At the r2SCAN level, ordered Hg$_{0.2}$Mg$_{0.8}$S in No. 82 shows an E$_{form}$ of -1.36 eV atom⁻¹.
At the PBEsol level, Co4PtNi3 in C2/m shows an E$_{form}$ of 0.02 eV atom⁻¹.
At the PBEsol level, Pb$_{2}$MgSe$_{3}$ in No. 71 shows an E$_{form}$ of -0.74 eV atom⁻¹.
According to r2SCAN+rVV10, Co$_{3}$Ir$_{2}$Si$_{5}$ in No. 123 has an E$_{form}$ of -0.32 eV atom⁻¹.
At the PBEsol level, VTaMoIr in No. 216 shows an E$_{form}$ of -0.33 eV atom⁻¹.
According to r2SCAN, Ge2SnSSe2 in Imm2 has an E$_{form}$ of -0.23 eV atom⁻¹.
According to r2SCAN, Ti$_{3}$IrPd$_{2}$Ge$_{2}$Si in No. 38 has an E$_{form}$ of -0.80 eV atom⁻¹.
At the r2SCAN+rVV10 level, ordered TaInOBr$_{0.5}$Cl$_{3.5}$ in No. 1 shows an E$_{form}$ of -1.76 eV atom⁻¹.